DFT results

Calculations on O on S's site beside a vacancy of S across the layer in free-standing monolayer 2H-MoS2 with HSE06 (remark: not checked against measurements) yield an E_f (q = 0) relative to O2 gas and α-S of 1.82 eV.

With HSE06, we obtain for Nb_W in free-standing monolayer 2H-WS2 under 2% biaxial tensile strain (remark: not checked against measurements) an E_f(q=0), references bcc Nb and bcc W of -0.88 eV.